Simulation summary

| Crystal | System | Theory | Result |
|---|---|---|---|
| α-alumina | Mn<sub>Al</sub> center, charge -1, spin 5/2, about C3 symmetry, nucleus: Al with 6 O at 1.83 to 2.02 Å, 2.82 Å from the atom with the most spin, mean of 3 alike | HSE06 | ²⁷Al quadrupolar coupling constant 1.98 MHz; electric field gradient asymmetry parameter 0.48; net spin within the atom's Voronoi cell 0.001 electrons; p-orbital spin population in the atom's PAW sphere -0.001 electrons |
| aluminum nitride | (Ca<sub>Al</sub>–Hf<sub>Al</sub>) defect complex, charge -1, spin 1/2, about C1 symmetry, nucleus: Al with 4 N at 1.87 to 1.90 Å, 5.33 Å from the atom with the most spin | HSE06 | ²⁷Al quadrupolar coupling constant 2.25 MHz; electric field gradient asymmetry parameter 0.83; net spin within the atom's Voronoi cell 0.009 electrons; atomic s spin population ρ<sub>s</sub> (PAW sphere) 0.003 electrons; p-orbital spin population in the atom's PAW sphere 0.003 electrons |